Within r2SCAN meta-GGA, Co2FeSn [P4/mmm] (remark: without LO-TO splitting) is found to have a maximum zone-center phonon frequency (no LO-TO splitting) of 280 cm⁻¹.
Within vdW-DF-C09, AgInSb [#69] is found to have a cell volume per atom of 24 Å³/atom.
Within HSE06 hybrid DFT, D03 Fe3Si is found to have a net magnetization of 2.1 μB/atom. Experimentally, Fe3Si (Fm-3m) has a saturation moment per atom of 1.21 μB (D0_3 (AlFe3 type), 6.5 K).
Within DFT (PBEsol), K2LiSb [R3m] (remark: doubtful) is found to have a low-frequency dielectric constant of 12.
NdRuSi3 [#107] was studied in SevenNet-0 (machine-learned potential) (remark: without LO-TO splitting), where its maximum zone-center phonon frequency (no LO-TO splitting) equals 337 cm⁻¹.
HfSSe [C2/m] was studied in rVV10 (remark: without LO-TO splitting), where its maximum zone-center phonon frequency (no LO-TO splitting) equals 299 cm⁻¹.
Within DFT (PBEsol), Hf3RuZn2 [#123] is found to have a formation energy from the elements of -0.4 eV per atom.
Within SOGGA, Hf2InC MAX phase is found to have a formation energy from the elements of -0.8 eV per atom.
Within HISS, KLiCu2Br4 [I222] is found to have a lowest zone-center optical phonon frequency (negative if imaginary) of 31.38 cm⁻¹.
Within GW (G₀W₀@PBEsol), wurtzite CdSe [P63mc] is found to have a computed smallest valence-to-conduction band gap at the same k-point of 1.232 eV. Measurements on it find a band gap of 1.74 eV (α, 298 K).
ScInN2 [I41/amd] (+1.5% biaxial strain in the (001) plane, other dimensions held) was studied in r2SCAN meta-GGA, where its elastic strain energy equals 6.606 meV per atom and its average in-plane stress (σ_xx + σ_yy)/2 (tensile > 0) equals 6.027 GPa.
Within vdW-DF-cx, HfPb2GeO8 [#35] (fixed HfSn2GeO8 cell) is found to have a computed smallest valence-to-conduction band gap at the same k-point of 0.995 eV.